Simulation summary

Calculations on tetragonal Ru7Ir (I4/mmm) with PBEsol yield a density of 13.88 g/cm3, a nearest-neighbor distance averaged over all atoms of 2.664 angstrom, a unit-cell parameter a of 3.775 angstrom, a lattice constant c of 15.11 angstrom and a Ru-site bond distance averaged over the first neighbor shell of 2.779 angstrom.

Calculations on orthorhombic Lu2CuN3 (Immm) with PBEsol yield a density of 10.79 g/cm3, a nearest-neighbor distance averaged over all atoms of 2.006 angstrom, a unit-cell parameter a of 3.206 angstrom, a unit-cell edge length b of 3.689 angstrom, a lattice constant c of 11.86 angstrom and a ⟨d⟩ from the Lu site to its 7 NNs of 2.399 angstrom.